First-principles data

formula; case; theory; remark; E_mix (reference: HfPt3S3Se5 and HfPt3S3Te5 sheets of the same type) [meV atom⁻¹]
HfPt3S3Te3Se2; sheet; WC; doubtful: it includes the strain energy of another functional's geometry; -4.268